With r²SCAN ΔSCF on r²SCAN+rVV10 geometries, we obtain for a C atom (in CH3O3S; bonded to 3 H and S) of reacted MeSO3H (split into CH3O3S (on Si) and H (on O)) on surface of dried amorphous SiO2, with exposed Si atoms under strain and 1.4 free OH per square nanometre (at a coverage of 0.69/nm²) (remark: its lab check passed, but had no case like this; one small patch, and a learned potential made the glass; the surface is metastable, as it has a lower form; other products may be lower) a C 1s BE (vs. E_vac of the adsorbate-free surface, one-point calibration to experiment) of 292.21 eV.
Calculations on the gas-phase reaction Y(vinyl)3 → Y(vinyl)2 + vinyl with a collision-limit estimate on ωB97M-V//PBE0-D3(BJ) (remark: not checked against measurements) yield an upper-bound log10 k(p→∞) at 200 °C, with k in s⁻¹ of -19.7, an upper-bound log10 k(p→∞) at 300 °C, with k in s⁻¹ of -12.9 and an upper-bound log10 k(p→∞) at 400 °C, with k in s⁻¹ of -8.1.
With transition-state theory on optB88-vdW//r²SCAN+rVV10, we obtain for the reaction Ru(tmm)(CO)3 → Ru(tmm)(CO)2* + CO (Ru(tmm)(CO)3 = tricarbonyl(trimethylenemethane)ruthenium) at a full inhibitor layer of 3-hexyne (bound by hexyne + H* → C6H11*; 2.5 per nm²), less one molecule per cell, on a-HfO2 slab with 6.7 surface OH per nm² (10 Pa gas pressure, 1.19 nm² cell) (remark: not checked against measurements; one patch of a glass that a learned potential made; with estimated vibrations) a common logarithm of the net per-site reaction rate in s⁻¹ at 150 °C, competition from other reactions ignored of -13.1, a common logarithm of the net per-site reaction rate in s⁻¹ at 250 °C, competition from other reactions ignored of -10.7 and a common logarithm of the net per-site reaction rate in s⁻¹ at 350 °C, competition from other reactions ignored of -9.0.
Calculations on the product complex of the gas-phase ligand exchange RuOF4 + AlCl3 → RuOClF3 + AlCl2F (singlet) with ωB97X-D3(BJ) yield a r(Ru–F) of the scissile bond of 2.17 Å, a Mayer bond order of the Ru–F bond broken in the reaction of 0.35, a r(Al–Cl) of the scissile bond of 3.60 Å, a Mayer bond order of the Al–Cl bond broken in the reaction of 0.00, a separation of the ruthenium and chlorine atoms between which the reaction forms a bond of 2.22 Å and a Mayer bond index of the Ru-Cl bond that the reaction creates of 1.13.